First-principles data

## TiNbCo2Cu (P4_2/mnm)
HSE06 results
remark: doubtful: it includes the strain energy of another functional's geometry
total energy with respect to the Pmc21-ordered phase: 1.951 meV per atom

## ordered InAs0.5Sb0.5 (Pmn2_1)
AM05 results
remark: doubtful: it includes the strain energy of another functional's geometry
total energy with respect to the Pmc21-ordered phase: 4.040 meV per atom